Simulation summary

rhombohedral Hg$_{5}$Se$_{4}$S in #160, (10$\bar{1}$1) facet, Hg termination above Se, Hg, Se, Hg and S and, on the other side, Se termination above Hg, Se, Hg and S by r²SCAN+rVV10 => mean surface excess energy per unit area 0.36 J m-2, mean tensile surface stress averaged over in-plane directions 0.2 N/m
orthorhombic Ru$_{2}$Ge$_{3}$, (110) facet, Ge termination above Ge and Ge and, on the other side, Ge termination above Ge and 2 Ru by r2SCAN meta-GGA => mean surface excess energy per unit area 1.57 J m-2, mean tensile surface stress averaged over in-plane directions 0.9 N/m
pyrochlore Ca$_{2}$Ir$_{2}$O$_{7}$, (100) facet, 2 O (out of 5 O) termination above O and, on the other side, 3 O (out of 5 O) termination above O by r2SCAN meta-GGA => mean surface excess energy per unit area 1.87 J m-2, mean tensile surface stress averaged over in-plane directions 0.0 N/m
full-Heusler ScNi$_{2}$In, (100) facet, 2 Ni termination above ScIn and, on the other side, ScIn termination above 2 Ni by r2SCAN meta-GGA => mean surface excess energy per unit area 1.89 J m-2, mean tensile surface stress averaged over in-plane directions 1.7 N/m
tetragonal NiPd$_{3}$ in #123, (100) facet, NiPd termination above 2 Pd and, on the other side, 2 Pd termination above NiPd by r2SCAN meta-GGA => mean surface excess energy per unit area 1.89 J m-2, mean tensile surface stress averaged over in-plane directions 0.9 N/m
cubic LaCr$_{2}$Al$_{20}$ in #227, (110) facet, 5 Al termination above 2 Al and, on the other side, LaCrAl$_{5}$ termination above 5 Al by r2SCAN meta-GGA => mean surface excess energy per unit area 1.19 J m-2, mean tensile surface stress averaged over in-plane directions 1.5 N/m
Sr3CaIr2O9 in P21/c, (100) surface, ending in O over Sr, O, O, Ir, O and SrO and, on the other side, ending in Ca over O and Sr by r2SCAN meta-GGA => mean surface excess energy per unit area 1.39 J m-2, mean tensile surface stress averaged over in-plane directions 0.6 N/m
rhombohedral Li$_{4}$TaNb$_{3}$O$_{12}$ in #146, (01$\bar{1}$2) facet, a half-occupied layer of O termination above 2 Li, 2 O and TaNb and, on the other side, a half-occupied layer of O termination above 2 O and 2 Nb by r2SCAN meta-GGA => mean surface excess energy per unit area 1.44 J m-2, mean tensile surface stress averaged over in-plane directions -1.1 N/m
CaCu4Al8 in I4/mmm, (101) surface, ending in Al over Cu2Al2 and, on the other side, ending in Al over CaCu2Al2 by r2SCAN meta-GGA => mean surface excess energy per unit area 1.22 J m-2, mean tensile surface stress averaged over in-plane directions 1.6 N/m
tetragonal TiCuGa$_{2}$ in #123, (100) facet, TiGa termination above CuGa and, on the other side, CuGa termination above TiGa by r2SCAN meta-GGA => mean surface excess energy per unit area 1.72 J m-2, mean tensile surface stress averaged over in-plane directions 1.8 N/m
Pd2PbBi in Cm, (11-1) surface, ending in Pb over Pd and, on the other side, ending in Bi over Pd by r2SCAN meta-GGA => mean surface excess energy per unit area 0.68 J m-2, mean tensile surface stress averaged over in-plane directions 1.1 N/m
monoclinic Cd$_{2}$Sn$_{2}$As$_{3}$P in #5, (110) facet, a half-occupied layer of Cd termination above As by r²SCAN+rVV10 => mean surface excess energy per unit area 0.79 J m-2, mean tensile surface stress averaged over in-plane directions 0.8 N/m
tetragonal CdZnS$_{2}$ in #115, (100) facet, CdS termination above ZnS and, on the other side, ZnS termination above CdS by r2SCAN meta-GGA => mean surface excess energy per unit area 0.49 J m-2, energy of occupied surface states above the valence band maximum 0.13 eV, mean tensile surface stress averaged over in-plane directions 0.2 N/m
Dy2CuGe6 in Amm2, (100) surface, ending in CuGe4 over Dy2Ge2 and, on the other side, ending in Dy2Ge2 over CuGe4 by r2SCAN meta-GGA => mean surface excess energy per unit area 1.18 J m-2, mean tensile surface stress averaged over in-plane directions 0.9 N/m
weberite-type Gd$_{3}$NbO$_{7}$ in #63, (110) facet, a half-occupied layer of O termination above 2 O and Gd and, on the other side, a half-occupied layer of O termination above 3 O by r2SCAN meta-GGA => mean surface excess energy per unit area 1.02 J m-2, energy of occupied surface states above the valence band maximum 0.40 eV, mean tensile surface stress averaged over in-plane directions 1.7 N/m
orthorhombic RuIrO$_{4}$ in #65, (110) facet, O termination above Ru and, on the other side, O termination above Ir by r2SCAN meta-GGA => mean surface excess energy per unit area 2.08 J m-2, mean tensile surface stress averaged over in-plane directions 2.3 N/m
hexagonal ScMgAu$_{2}$Si$_{2}$ in #187, (10$\bar{1}$1) facet, Au termination above Si and, on the other side, Sc termination above Si by r2SCAN meta-GGA => mean surface excess energy per unit area 1.31 J m-2, mean tensile surface stress averaged over in-plane directions 0.0 N/m
quaternary Heusler CrFeCoGa in F-43m, (100) surface, ending in half a plane of FeCo over CrGa by r2SCAN meta-GGA => mean surface excess energy per unit area 2.45 J m-2, mean tensile surface stress averaged over in-plane directions 1.4 N/m
hexagonal Sc$_{5}$Ga$_{3}$ in #193, (10$\bar{1}$0) facet, ScGa termination above Sc and, on the other side, Sc termination above Sc and Ga by r2SCAN meta-GGA => mean surface excess energy per unit area 1.40 J m-2, mean tensile surface stress averaged over in-plane directions 0.5 N/m
L10 MnPt, (001) facet, Mn termination above Pt and, on the other side, Pt termination above Mn by r2SCAN meta-GGA => mean surface excess energy per unit area 2.28 J m-2, mean tensile surface stress averaged over in-plane directions 1.8 N/m
hexagonal ScFeGe in #189, (11$\bar{2}$1) facet, 2 Ge termination above 2 Sc and, on the other side, Fe termination above Ge by r2SCAN meta-GGA => mean surface excess energy per unit area 1.55 J m-2, mean tensile surface stress averaged over in-plane directions 0.9 N/m
orthorhombic GaAl$_{4}$P$_{5}$ in #44, (152) facet, GaAl$_{4}$P$_{5}$ termination above GaAl$_{4}$P$_{5}$ by r2SCAN meta-GGA => mean surface excess energy per unit area 1.02 J m-2, depth of empty surface states below the conduction band minimum 0.43 eV, mean tensile surface stress averaged over in-plane directions 0.6 N/m
tetragonal AgIn$_{2}$AsSe$_{2}$ in #119, (101) facet, Se termination above In and, on the other side, In termination above As by r²SCAN+rVV10 => mean surface excess energy per unit area 0.63 J m-2, mean tensile surface stress averaged over in-plane directions 0.2 N/m
cubic LiNiH$_{3}$ in #221, (110) facet, 2 H termination above LiNiH and, on the other side, LiNiH termination above 2 H by r2SCAN meta-GGA => mean surface excess energy per unit area 1.24 J m-2, mean tensile surface stress averaged over in-plane directions 1.2 N/m